Computed values

Calculations on the H interstitial (H<sub>i</sub>) in monoclinic HfO<sub>2</sub> (charge 0, spin 1/2, about C1 symmetry, nucleus: O with 3 Hf at 2.05 to 2.14 Å and 1 H at 2.18 Å, 2.18 Å from the atom with the most spin) with HSE06 hybrid DFT (remark: this charge is never the stable one) yield a spin-up minus spin-down p occupation in the atom's PAW sphere of 0.022 electrons.

Calculations on a silicon–oxygen divacancy (V<sub>Si</sub>–V<sub>O</sub>) in quartz (SiO<sub>2</sub>) (#154) (charge -1, spin 1/2, about C1 symmetry, nucleus: O with 2 Si at 1.60 to 1.65 Å, 2.7 Å from the atom with the most spin) with HSE06 hybrid DFT yield a spin-up minus spin-down p occupation in the atom's PAW sphere of 0.007 electrons.

With HSE06 hybrid DFT, we obtain for B at the Si position adjacent to B at the Si position (B<sub>Si</sub>–B<sub>Si</sub>) in beta-Si<sub>3</sub>N<sub>4</sub> (#176) (charge -1, spin 1/2, about Cs symmetry, nucleus: N with 1 B at 1.60 Å and 2 Si at 1.73 Å, 2.7 Å from the atom with the most spin, mean of 2 alike) a spin-up minus spin-down p occupation in the atom's PAW sphere of 0.011 electrons.